LDA gives MoReS4 (P-6m2) a DOS within ~0.2 eV of EF of 0.566 states/eV per atom.